First-principles data

Calculations on a neutral v_{Au} center in BiAuCa (space group #36) (24-atom cell) with DFT-PBEsol (remark: doubtful: the average over energy may be far from the value at the Fermi level itself, and can even change the other way) yield an electronic density of states near the Fermi level (within about 0.4 eV) of 0.164 states/eV per atom.